Calculated properties

With PBEsol, we obtain for RbNaZn2P2 [P-3m1] an E$_{form}$ of -0.41 eV per atom.
Calculations on TaNb$_{2}$Mo$_{3}$ [P4/mmm, #123] with HSE06 yield an E$_{form}$ of -0.16 eV per atom.
With r2SCAN, we obtain for SrPdPt3Ag [R3m] an E$_{form}$ of -0.50 eV per atom.
With optB86b-vdW, we obtain for ordered Hf$_{0.25}$Zr$_{0.75}$O$_{2}$ [P2/m, #10] (remark: doubtful: it includes the strain energy of another functional's geometry) an E$_{form}$ of -3.67 eV per atom.
Calculations on Na2Li2ZrO4 [C2/m] with mBEEF (remark: doubtful: it includes the strain energy of another functional's geometry) yield an E$_{form}$ of -2.58 eV per atom.
With MS1, we obtain for Al4As3Sb [Pmm2] an E$_{form}$ of -0.50 eV per atom.
With RPA@r2SCAN, we obtain for AgSnSb [P3m1, #156] (remark: doubtful: it includes the strain energy of another functional's geometry) an E$_{form}$ of 0.15 eV per atom.
With rVV10, we obtain for MgGeS2 [P63mc] an E$_{form}$ of -0.89 eV per atom.
With MACE-MPA-0 (machine-learned potential), we obtain for Ge$_{3}$Te [P4/mmm, #123] an E$_{form}$ of 0.15 eV per atom.
With r2SCAN, we obtain for TiVW2N4 [Amm2] an E$_{form}$ of -1.04 eV per atom.
With r2SCAN, we obtain for CaLaAl2Si2 [P-3m1] an E$_{form}$ of -0.56 eV per atom.
Calculations on Sr$_{2}$AgP [R-3m, #166] with TM yield an E$_{form}$ of -0.56 eV per atom.
With HSE06, we obtain for GaAl2B2N5 [Imm2] an E$_{form}$ of -0.96 eV per atom.
With PET-OMat-S (machine-learned potential), we obtain for CaPdCuGa$_{2}$ [I-4m2, #119] an E$_{form}$ of -0.49 eV per atom.
With PBEsol, we obtain for RbAgF$_{5}$ [C2/m, #12] an E$_{form}$ of -1.54 eV per atom.
With vdW-DF-cx, we obtain for Nb$_{2}$PtAl$_{3}$ [P6$_{3}$/mmc, #194] an E$_{form}$ of -0.65 eV per atom.
With r2SCAN, we obtain for ordered Al$_{0.125}$In$_{0.75}$Ga$_{0.125}$N [P3m1, #156] an E$_{form}$ of -0.28 eV per atom.
Calculations on ScTiV$_{2}$P$_{2}$ [I4mm, #107] with r2SCAN yield an E$_{form}$ of -1.17 eV per atom.
With r2SCAN, we obtain for Cr$_{5}$Pt [Cmmm, #65] (remark: doubtful) an E$_{form}$ of -0.08 eV per atom.
Calculations on In$_{5}$AlSb$_{6}$ [Pmm2, #25] with PBEsol yield an E$_{form}$ of -0.08 eV per atom.
With RPA@r2SCAN, we obtain for RuN2 [Pnnm] an E$_{form}$ of 0.46 eV per atom.
Calculations on iodine chloride [P2$_{1}$/c, #14] with LDA yield an E$_{form}$ of -0.69 eV per atom. In experiments on it, the formation enthalpy is -8.44 kcal/mol (α, 298 K).
Calculations on Sr$_{3}$CuAg$_{2}$As$_{3}$ [R32, #155] with HSE06 yield an E$_{form}$ of -0.86 eV per atom.
Calculations on Sn$_{2}$Se$_{2}$S [Pm, #6] with r2SCAN+rVV10 yield an E$_{form}$ of -0.46 eV per atom.